| Crystal | Symmetry | Case | Theory | Result | lab value |
|---|---|---|---|---|---|
| Ba16PrSc7Mo8O48 | Fmmm, no. 69 | - | r²SCAN+U | density 6.19 g/cm³; energy above competing phases 9 meV/atom | - |
| HfRhSi | Pnma | - | r²SCAN | density 10.97 g/cm³; energy above competing phases -60 meV/atom; cohesive energy 6.61 eV/atom; states at Fermi level 0.64 per eV per atom | - |
| wurtzite HgSe | P63mc | - | HSE06+D3 | density 8.23 g/cm³; energy above competing phases 7 meV/atom | HgSe (zincblende, F-43m): density 8.24 g/cm³ (calculated from unit cell) |
| PbMg7Cd4Zn4S16 | I-4, no. 82 | no spin | r²SCANh | density 3.60 g/cm³ | - |
| SrCa24Mg7O32 | Fmmm, no. 69 | - | r²SCAN0 | density 3.51 g/cm³; energy above competing phases 89 meV/atom | - |
| Cu7Zn4Si | P-1 | - | r²SCAN | density 8.36 g/cm³; energy above competing phases 35 meV/atom; cohesive energy 3.22 eV/atom; states at Fermi level 0.24 per eV per atom | - |
| Rb3V5O14 | P31m, no. 157 | - | r²SCAN | density 3.49 g/cm³; energy above competing phases -14 meV/atom; cohesive energy 5.51 eV/atom | - |
| Hf3Re2Ag | P4/mmm, no. 123 | - | r²SCAN | density 15.34 g/cm³; energy above competing phases -12 meV/atom; cohesive energy 6.47 eV/atom; states at Fermi level 0.63 per eV per atom | - |
| CdGeAsP | I2_12_12_1, no. 24 | - | r²SCAN+rVV10 | density 5.14 g/cm³; energy above competing phases 5 meV/atom; cohesive energy 3.14 eV/atom | - |
| RbCuTe3 | P-1, no. 2 | - | r²SCAN+rVV10 | density 5.44 g/cm³; energy above competing phases 49 meV/atom; cohesive energy 2.92 eV/atom | - |
| Ba2SrUO6 | R-3, no. 148 | - | r²SCAN | density 6.63 g/cm³; energy above competing phases 7 meV/atom; cohesive energy 6.18 eV/atom | - |
| Ca2GaPN4 | I-4, no. 82 | - | r²SCAN | density 3.97 g/cm³; energy above competing phases 86 meV/atom; cohesive energy 4.77 eV/atom | - |